DFT results

| Compound | Symmetry | Functional | Result |
|---|---|---|---|
| CDA | Fdd2, no. 43 | r²SCAN | Cs RMS displacement per axis at 0 K 0.050 Å; H RMS displacement per axis at 0 K 0.125 Å; As RMS displacement per axis at 0 K 0.046 Å; O RMS displacement per axis at 0 K 0.072 Å |
| NiCo(TeO3)2 | C2 | r2SCAN+U | Ni RMS displacement per axis at 0 K 0.042 Å; Co RMS displacement per axis at 0 K 0.045 Å; Te RMS displacement per axis at 0 K 0.037 Å; O RMS displacement per axis at 0 K 0.061 Å |